Relaxed structures from a DFT study of Co on Si's site at the Lomer edge dislocation in Si (Fd-3m)

They can include metastable forms and reference structures, such as a clean host or a free molecule. Learned potentials proposed many of the starting structures, and made any amorphous part.

The defect in the dipole's cell (CoSi559, charge +1), relaxed in r2SCAN:
560
Lattice="19.118 -19.3038 -1.9265 19.1181 19.3038 1.9234 0 0 15.3992" pbc="T T T"
Si 19.201 -17.25 -0.002
Si 21.217 -15.866 -0.003
Si 17.393 -15.841 -0.002
Si 15.898 -11.677 0
Si 19.629 -11.739 -0.003
Si 23.469 -11.731 -0.003
Si 12.107 -11.578 -0.013
Si 25.449 -10.366 -0.003
Si 10.194 -10.294 -0.009
Si 14.04 -10.312 -0.015
Si 17.786 -10.315 -0.002
Si 21.552 -10.344 -0.003
Si 8.273 -6.473 -0.001
Si 12.114 -6.472 -0.002
Si 15.824 -6.312 -0.001
Si 19.53 -6.192 -0.002
Si 23.397 -6.162 -0.003
Si 27.351 -6.03 -0.003
Si 31.274 -6.03 -0.003
Si 10.193 -5.238 -0.001
Si 6.489 -5.024 -0.001
Si 13.897 -5.023 -0.001
Si 17.577 -4.817 -0.001
Si 21.395 -4.804 -0.002
Si 25.29 -4.734 -0.004
Si 33.335 -4.734 -0.003
Si 29.312 -4.565 -0.004
Si 9.002 -1.245 -0.001
Si 11.384 -1.245 0
Si 5.41 -0.766 0
Si 14.976 -0.765 -0.002
Si 1.54 -0.71 -0.001
Si 18.847 -0.71 -0.002
Si 22.721 -0.665 -0.004
Si 35.903 -0.664 -0.005
Si 26.659 -0.526 -0.011
Si 31.966 -0.525 -0.011
Si 18.851 -18.592 1.923
Si 17.583 -14.485 1.923
Si 21.397 -14.495 1.922
Si 19.534 -13.105 1.923
Si 23.397 -13.133 1.922
Si 15.832 -12.991 1.923
Si 10.194 -9.016 1.922
Si 14.039 -9.024 1.916
Si 17.784 -8.982 1.923
Si 21.552 -8.952 1.922
Si 25.449 -8.93 1.922
Si 29.312 -8.923 1.922
Si 8.262 -7.751 1.922
Si 12.124 -7.751 1.921
Si 15.887 -7.633 1.919
Si 19.628 -7.559 1.923
Si 23.47 -7.565 1.922
Si 27.376 -7.479 1.922
Si 10.193 -3.994 1.925
Si 6.583 -3.723 1.925
Si 13.804 -3.723 1.924
Si 17.386 -3.462 1.924
Si 21.215 -3.433 1.922
Si 25.165 -3.33 1.917
Si 33.46 -3.331 1.917
Si 29.313 -3.102 1.92
Si 8.504 -2.478 1.924
Si 11.882 -2.479 1.925
Si 4.986 -2.099 1.925
Si 15.4 -2.098 1.923
Si 19.196 -2.054 1.924
Si 23.056 -2.015 1.922
Si 35.568 -2.015 1.921
Si 27.065 -1.88 1.919
Si 31.56 -1.88 1.92
Si 7.939 1.895 1.924
Si 12.447 1.895 1.924
Si 3.939 2.021 1.924
Si 16.448 2.022 1.923
Si 20.305 2.054 1.923
Si 24.098 2.099 1.925
Si 34.526 2.1 1.924
Si 27.617 2.486 1.925
Si 31.008 2.487 1.926
Si 10.193 3.112 1.924
Si 6.044 3.344 1.924
Si 14.342 3.343 1.924
Si 18.288 3.438 1.923
Si 22.113 3.462 1.924
Si 25.692 3.724 1.924
Si 32.932 3.725 1.923
Si 29.312 3.991 1.92
Si 8.257 7.486 1.923
Si 12.13 7.485 1.924
Si 16.036 7.571 1.923
Si 19.878 7.563 1.923
Si 23.608 7.626 1.924
Si 27.399 7.726 1.91
Si 10.194 8.93 1.923
Si 14.056 8.937 1.923
Si 17.953 8.958 1.923
Si 21.72 8.988 1.923
Si 25.466 8.991 1.909
Si 23.681 12.992 1.923
Si 16.109 13.141 1.924
Si 19.975 13.11 1.924
Si 18.111 14.5 1.924
Si 21.928 14.486 1.924
Si 19.202 -17.249 3.848
Si 21.218 -15.866 3.847
Si 17.394 -15.841 3.847
Si 15.898 -11.679 3.848
Si 19.631 -11.738 3.848
Si 23.47 -11.731 3.847
Si 12.125 -11.559 3.849
Si 25.45 -10.365 3.847
Si 10.194 -10.296 3.848
Si 14.05 -10.298 3.849
Si 17.787 -10.317 3.848
Si 21.554 -10.342 3.847
Si 8.273 -6.477 3.849
Si 12.113 -6.477 3.848
Si 15.817 -6.322 3.848
Si 19.53 -6.192 3.847
Si 23.398 -6.159 3.845
Si 27.351 -6.029 3.846
Si 31.274 -6.03 3.846
Si 10.193 -5.242 3.848
Si 6.491 -5.027 3.849
Si 13.896 -5.026 3.848
Si 17.572 -4.823 3.847
Si 21.394 -4.803 3.847
Si 25.292 -4.73 3.844
Si 33.333 -4.731 3.845
Si 29.312 -4.566 3.846
Si 9.002 -1.245 3.848
Si 11.384 -1.245 3.849
Si 5.411 -0.766 3.849
Si 14.974 -0.765 3.848
Si 1.542 -0.71 3.849
Si 18.845 -0.71 3.848
Si 22.719 -0.665 3.848
Si 35.906 -0.665 3.847
Si 26.662 -0.539 3.847
Si 31.963 -0.538 3.846
Si 7.546 0.545 3.849
Si 12.84 0.545 3.848
Si 3.605 0.668 3.849
Si 16.782 0.669 3.848
Si 20.654 0.711 3.848
Si 24.527 0.768 3.849
Si 34.099 0.769 3.848
Si 28.12 1.25 3.847
Si 30.505 1.25 3.848
Si 10.193 4.574 3.849
Si 6.17 4.742 3.849
Si 14.216 4.741 3.849
Si 18.108 4.808 3.848
Si 21.923 4.818 3.849
Si 25.601 5.025 3.848
Si 33.023 5.026 3.848
Si 8.232 6.038 3.849
Si 12.155 6.037 3.849
Si 16.107 6.169 3.849
Si 19.972 6.198 3.849
Si 23.674 6.312 3.848
Si 27.389 6.467 3.844
Si 31.235 6.468 3.844
Si 17.954 10.35 3.848
Si 21.721 10.321 3.848
Si 25.466 10.279 3.84
Si 14.057 10.373 3.848
Si 16.036 11.738 3.848
Si 19.877 11.744 3.848
Si 23.619 11.67 3.843
Si 12.13 11.825 3.848
Si 22.119 15.841 3.849
Si 18.29 15.871 3.848
Si 20.309 17.25 3.849
Si 29.312 5.244 3.853
Si 18.852 -18.593 5.772
Si 17.584 -14.485 5.772
Si 21.397 -14.495 5.772
Si 19.535 -13.105 5.772
Si 23.397 -13.133 5.772
Si 15.832 -12.991 5.773
Si 10.194 -9.016 5.775
Si 14.04 -9.024 5.781
Si 17.785 -8.981 5.773
Si 21.553 -8.95 5.772
Si 25.45 -8.929 5.772
Si 29.312 -8.922 5.772
Si 8.262 -7.751 5.776
Si 12.124 -7.75 5.775
Si 15.887 -7.633 5.778
Si 19.628 -7.558 5.772
Si 23.472 -7.561 5.772
Si 27.376 -7.477 5.772
Si 10.193 -3.994 5.772
Si 6.583 -3.724 5.773
Si 13.804 -3.723 5.772
Si 17.385 -3.463 5.771
Si 21.214 -3.434 5.772
Si 25.163 -3.335 5.772
Si 33.462 -3.336 5.772
Si 29.313 -3.105 5.772
Si 8.505 -2.479 5.772
Si 11.882 -2.479 5.773
Si 4.987 -2.1 5.774
Si 15.4 -2.099 5.772
Si 19.195 -2.055 5.771
Si 23.054 -2.018 5.772
Si 35.569 -2.018 5.771
Si 27.06 -1.889 5.772
Si 31.565 -1.89 5.772
Si 7.939 1.896 5.774
Si 12.447 1.895 5.773
Si 3.94 2.022 5.774
Si 16.447 2.022 5.773
Si 20.304 2.054 5.773
Si 24.099 2.101 5.773
Si 34.526 2.102 5.771
Si 27.618 2.483 5.772
Si 31.007 2.483 5.772
Si 10.193 3.112 5.774
Si 6.045 3.344 5.773
Si 14.341 3.343 5.774
Si 18.287 3.438 5.773
Si 22.112 3.461 5.773
Si 25.696 3.724 5.772
Si 32.929 3.725 5.772
Si 29.312 3.987 5.774
Si 8.258 7.486 5.774
Si 12.13 7.486 5.774
Si 16.035 7.572 5.774
Si 19.875 7.565 5.774
Si 23.608 7.624 5.772
Si 27.381 7.745 5.772
Si 10.194 8.93 5.774
Si 14.055 8.938 5.774
Si 17.951 8.96 5.774
Si 21.719 8.986 5.773
Si 25.455 9.005 5.773
Si 23.688 12.981 5.772
Si 16.109 13.143 5.772
Si 19.975 13.111 5.773
Si 18.111 14.501 5.772
Si 21.933 14.479 5.772
Si 19.202 -17.25 7.697
Si 21.217 -15.866 7.697
Si 17.394 -15.841 7.696
Si 15.898 -11.677 7.696
Si 19.629 -11.739 7.698
Si 23.469 -11.731 7.697
Si 12.107 -11.577 7.71
Si 25.449 -10.366 7.697
Si 10.194 -10.294 7.705
Si 14.04 -10.312 7.712
Si 17.786 -10.315 7.697
Si 21.553 -10.343 7.697
Si 8.273 -6.472 7.699
Si 12.114 -6.472 7.698
Si 15.824 -6.311 7.697
Si 19.531 -6.191 7.697
Si 23.399 -6.159 7.699
Si 27.351 -6.029 7.698
Si 31.274 -6.029 7.698
Si 10.193 -5.238 7.698
Si 6.489 -5.023 7.698
Si 13.897 -5.023 7.698
Si 17.577 -4.816 7.697
Si 21.395 -4.802 7.698
Si 25.292 -4.73 7.699
Si 33.333 -4.73 7.699
Si 29.312 -4.566 7.698
Si 9.002 -1.245 7.698
Si 11.384 -1.246 7.698
Si 5.412 -0.766 7.699
Si 14.974 -0.765 7.697
Si 1.543 -0.711 7.698
Si 18.845 -0.711 7.697
Si 22.719 -0.666 7.697
Si 35.906 -0.665 7.696
Si 26.662 -0.539 7.697
Si 31.963 -0.538 7.697
Si 7.546 0.545 7.698
Si 12.84 0.545 7.698
Si 3.605 0.668 7.699
Si 16.782 0.668 7.697
Si 20.654 0.71 7.697
Si 24.527 0.768 7.696
Si 34.099 0.769 7.695
Si 28.12 1.25 7.696
Si 30.505 1.25 7.696
Si 10.193 4.573 7.699
Si 6.171 4.742 7.698
Si 14.216 4.741 7.699
Si 18.109 4.808 7.698
Si 21.923 4.817 7.698
Si 25.601 5.025 7.696
Si 33.023 5.025 7.696
Si 29.312 5.243 7.695
Si 8.232 6.038 7.699
Si 12.155 6.037 7.699
Si 16.107 6.169 7.699
Si 19.972 6.197 7.698
Si 23.674 6.312 7.697
Si 27.39 6.467 7.7
Si 31.235 6.467 7.7
Si 21.721 10.322 7.697
Si 25.465 10.28 7.705
Si 14.056 10.374 7.699
Si 17.952 10.352 7.699
Si 16.034 11.741 7.699
Si 19.876 11.745 7.698
Si 23.618 11.671 7.702
Si 12.13 11.826 7.699
Si 22.12 15.84 7.696
Si 18.292 15.87 7.698
Si 20.31 17.249 7.696
Si 18.847 -18.592 9.622
Si 17.581 -14.487 9.622
Si 21.395 -14.496 9.623
Si 19.533 -13.106 9.623
Si 23.396 -13.134 9.622
Si 15.837 -12.985 9.621
Si 10.194 -9.008 9.625
Si 14.048 -9.01 9.623
Si 17.785 -8.981 9.622
Si 21.553 -8.952 9.622
Si 25.45 -8.93 9.622
Si 29.312 -8.923 9.622
Si 8.26 -7.746 9.624
Si 12.126 -7.745 9.623
Si 15.893 -7.623 9.622
Si 19.629 -7.559 9.622
Si 23.471 -7.564 9.622
Si 27.376 -7.478 9.622
Si 10.193 -3.992 9.623
Si 6.582 -3.722 9.623
Si 13.804 -3.721 9.623
Si 17.387 -3.46 9.622
Si 21.215 -3.432 9.623
Si 25.165 -3.33 9.627
Si 33.46 -3.331 9.627
Si 29.313 -3.102 9.623
Si 8.504 -2.477 9.623
Si 11.882 -2.478 9.623
Si 4.985 -2.098 9.624
Si 15.401 -2.097 9.622
Si 19.197 -2.052 9.623
Si 23.056 -2.015 9.623
Si 35.568 -2.015 9.622
Si 27.064 -1.88 9.624
Si 31.56 -1.88 9.624
Si 7.939 1.895 9.623
Si 12.447 1.895 9.623
Si 3.939 2.021 9.624
Si 16.448 2.021 9.623
Si 20.305 2.053 9.622
Si 24.099 2.099 9.62
Si 34.527 2.1 9.619
Si 27.617 2.486 9.618
Si 31.008 2.486 9.618
Si 10.193 3.112 9.623
Si 6.044 3.344 9.623
Si 14.342 3.343 9.623
Si 18.288 3.437 9.623
Si 22.113 3.461 9.622
Si 25.692 3.724 9.621
Si 32.933 3.724 9.62
Si 29.313 3.991 9.628
Si 8.257 7.486 9.623
Si 12.13 7.486 9.623
Si 16.036 7.572 9.624
Si 19.877 7.564 9.623
Si 23.607 7.626 9.621
Si 27.399 7.726 9.634
Si 10.194 8.93 9.623
Si 14.056 8.938 9.623
Si 17.953 8.959 9.624
Si 21.719 8.989 9.622
Si 25.466 8.991 9.636
Si 23.681 12.992 9.622
Si 16.108 13.144 9.625
Si 19.974 13.111 9.623
Si 18.11 14.501 9.624
Si 21.927 14.487 9.622
Si 19.175 -17.247 11.548
Si 21.202 -15.866 11.547
Si 17.359 -15.837 11.547
Si 15.898 -11.676 11.548
Si 19.63 -11.738 11.547
Si 23.47 -11.731 11.547
Si 12.126 -11.549 11.548
Si 25.45 -10.366 11.547
Si 10.194 -10.29 11.548
Si 14.053 -10.291 11.548
Si 17.787 -10.315 11.547
Si 21.553 -10.343 11.546
Si 8.272 -6.471 11.548
Si 12.114 -6.47 11.548
Si 15.824 -6.312 11.548
Si 19.53 -6.192 11.547
Si 23.397 -6.162 11.547
Si 27.351 -6.03 11.547
Si 31.274 -6.03 11.547
Si 10.193 -5.237 11.548
Si 6.489 -5.022 11.548
Si 13.898 -5.022 11.548
Si 17.576 -4.817 11.547
Si 21.395 -4.804 11.547
Si 25.29 -4.734 11.547
Si 33.335 -4.734 11.548
Si 29.312 -4.565 11.547
Si 9.002 -1.244 11.548
Si 11.384 -1.245 11.549
Si 5.41 -0.766 11.549
Si 14.976 -0.765 11.548
Si 18.848 -0.709 11.548
Si 22.721 -0.665 11.549
Si 35.904 -0.665 11.548
Si 7.545 0.545 11.548
Si 12.841 0.545 11.548
Si 3.602 0.668 11.549
Si 16.784 0.668 11.548
Si 20.659 0.711 11.547
Si 24.53 0.769 11.545
Si 34.096 0.769 11.543
Si 28.124 1.269 11.544
Si 30.501 1.269 11.544
Si 10.193 4.574 11.548
Si 6.169 4.742 11.548
Si 14.218 4.741 11.549
Si 18.111 4.807 11.548
Si 21.926 4.816 11.548
Si 25.593 5.031 11.539
Si 33.032 5.031 11.538
Si 8.232 6.037 11.548
Si 12.155 6.037 11.548
Si 16.109 6.169 11.549
Si 19.974 6.197 11.549
Si 23.669 6.319 11.546
Si 21.72 10.323 11.547
Si 25.457 10.293 11.547
Si 14.056 10.373 11.548
Si 17.953 10.35 11.548
Si 16.035 11.738 11.549
Si 19.876 11.744 11.548
Si 23.612 11.68 11.546
Si 12.13 11.825 11.549
Si 22.118 15.843 11.548
Si 18.29 15.871 11.549
Si 20.308 17.251 11.548
Si 1.54 -0.709 11.55
Si 26.659 -0.527 11.555
Si 31.967 -0.526 11.555
Si 29.314 5.174 11.606
Si 27.4 6.442 11.578
Si 31.227 6.444 11.577
Si 18.847 -18.593 13.473
Si 17.58 -14.486 13.471
Si 21.395 -14.496 13.471
Si 19.532 -13.106 13.471
Si 23.396 -13.134 13.471
Si 15.836 -12.985 13.474
Si 10.194 -9.007 13.47
Si 14.048 -9.01 13.473
Si 17.785 -8.981 13.473
Si 21.553 -8.952 13.471
Si 25.45 -8.93 13.471
Si 29.312 -8.923 13.472
Si 8.261 -7.746 13.473
Si 12.126 -7.745 13.472
Si 15.894 -7.623 13.474
Si 19.629 -7.559 13.472
Si 23.471 -7.565 13.471
Si 27.376 -7.479 13.472
Si 10.193 -3.992 13.473
Si 6.583 -3.722 13.474
Si 13.804 -3.722 13.473
Si 17.386 -3.461 13.472
Si 21.214 -3.434 13.472
Si 25.162 -3.335 13.471
Si 33.462 -3.336 13.472
Si 29.312 -3.102 13.472
Si 8.504 -2.478 13.473
Si 11.882 -2.478 13.474
Si 4.986 -2.099 13.474
Si 15.401 -2.098 13.473
Si 19.196 -2.054 13.473
Si 23.055 -2.019 13.472
Si 35.569 -2.019 13.471
Si 27.057 -1.886 13.472
Si 31.567 -1.885 13.472
Si 7.936 1.895 13.473
Si 12.451 1.895 13.473
Si 3.929 2.022 13.474
Si 16.459 2.022 13.473
Si 20.332 2.056 13.473
Si 24.155 2.102 13.472
Si 34.471 2.103 13.47
Si 27.708 2.553 13.47
Si 30.919 2.551 13.47
Si 10.193 3.112 13.473
Si 6.039 3.344 13.473
Si 14.347 3.343 13.473
Si 18.304 3.438 13.473
Si 22.149 3.465 13.473
Si 25.744 3.757 13.472
Si 32.881 3.758 13.47
Co 29.314 4.004 13.476
Si 8.257 7.486 13.473
Si 12.13 7.485 13.473
Si 16.035 7.572 13.473
Si 19.876 7.565 13.473
Si 23.608 7.627 13.472
Si 27.38 7.754 13.471
Si 10.194 8.93 13.473
Si 14.056 8.937 13.473
Si 17.952 8.959 13.473
Si 21.719 8.988 13.472
Si 25.452 9.012 13.472
Si 23.682 12.992 13.472
Si 16.109 13.141 13.473
Si 19.975 13.111 13.473
Si 18.111 14.5 13.473
Si 21.928 14.486 13.473
Si 29.311 5.177 15.345
Si 7.545 0.545 15.399
Si 12.841 0.545 15.398
Si 3.602 0.668 15.399
Si 16.784 0.668 15.398
Si 20.658 0.71 15.398
Si 24.529 0.769 15.4
Si 34.095 0.77 15.398
Si 28.124 1.27 15.397
Si 30.5 1.271 15.398
Si 10.193 4.574 15.398
Si 6.169 4.742 15.398
Si 14.217 4.741 15.398
Si 18.111 4.808 15.397
Si 21.926 4.816 15.397
Si 25.592 5.03 15.404
Si 33.031 5.03 15.403
Si 8.231 6.037 15.398
Si 12.155 6.037 15.398
Si 16.109 6.169 15.398
Si 19.974 6.196 15.397
Si 23.669 6.319 15.398
Si 27.397 6.444 15.365
Si 31.225 6.443 15.364
Si 21.721 10.323 15.397
Si 25.457 10.293 15.397
Si 14.056 10.373 15.398
Si 17.953 10.35 15.398
Si 16.035 11.738 15.398
Si 19.876 11.744 15.398
Si 23.612 11.68 15.398
Si 12.13 11.825 15.398
Si 22.118 15.842 15.398
Si 18.292 15.869 15.398
Si 20.309 17.25 15.398
